formula & symmetry & theory & remark & result \\
\hline
Li$_{3}$YBi$_{2}$ & P$\bar{3}$m1 & r²SCAN with spin–orbit coupling & The undoped crystal's own electrons and holes change the coefficient by 10 μV/K or more up to 10²⁰ per cm³ at 300 K, up to 10²⁰ at 600 K and up to 10²⁰ at 900 K, and the second set's often at heavier doping and lower temperature too. Those values, of which some even have their sign reversed, hang on the overlap, and on giving electrons and holes the same relaxation time. r2SCAN can close a real gap. HSE06 gives these bands no gap & undoped carriers of each sign (300 K) 1.5e+20 per cm³; undoped carriers of each sign (600 K) 1.8e+20 per cm³; undoped carriers of each sign (900 K) 2.2e+20 per cm³ \\
Sr$_{2}$CrO$_{5}$ & C2/m & r²SCAN with spin–orbit coupling & The undoped crystal's own electrons and holes change the coefficient by 10 μV/K or more up to 10¹⁹ per cm³ at 900 K, and the second set's often at heavier doping and lower temperature too. Those values hang on the gap, and on giving electrons and holes the same relaxation time. r2SCAN usually makes a gap too narrow. HSE06 gives these bands a gap of 2.13 eV & undoped carriers of each sign (600 K) 4.5e+16 per cm³; undoped carriers of each sign (900 K) 2.4e+18 per cm³ \\